First-principles data

Ga-Zn-O in the amorphous phase (Ga:Zn at. ratio 1:1), Ga atom (bonded to 4 O at 1.83 to 1.88 Å) (the highest in coupling of 3 such), pristine, quenched model 6 by r²SCAN (remark: such values missed their lab check; a learned potential made the glass) → ⁷¹Ga C_Q 10.8 MHz, asymmetry parameter of the nuclear quadrupole interaction 0.58
In-Ga-O in the amorphous phase (In:Ga at. ratio 1:5), Ga atom (bonded to 5 O; 3.90 Å from the defect) at an O vacancy holding two H (charge 0; as two H on metals; the missing O was bonded to 3 Ga; nearest metals Ga at 1.9 Å, Ga at 2.0 Å, Ga at 2.1 Å, Ga at 3.7 Å and Ga at 3.9 Å) by LAK on r2SCAN geometries (remark: such values missed their lab check; a learned potential made the glass) → ⁷¹Ga C_Q -25.6 MHz
amorphous Ga2O3, Ga atom (bonded to 5 O at 1.86 to 2.04 Å), defect-free, quenched sample 7 by HSE06 on r2SCAN geometries (remark: such values missed their lab check; a learned potential made the glass) → ⁷¹Ga C_Q -28.0 MHz
Ga-Zn-O in the amorphous phase (Ga:Zn at. ratio 2:1), Ga atom (bonded to 4 O; to 5 O without the defect; 2.49 Å from the defect) at an O vacancy holding one H (charge +1; as H on metal; the missing O was bonded to 2 Ga and 1 Zn; nearest metals Ga at 1.9 Å, Zn at 2.0 Å, Ga at 2.5 Å, Ga at 2.5 Å and Zn at 3.5 Å) by LAK on r2SCAN geometries (remark: such values missed their lab check; a learned potential made the glass; includes a lasting rearrangement of the glass) → ⁷¹Ga C_Q -19.5 MHz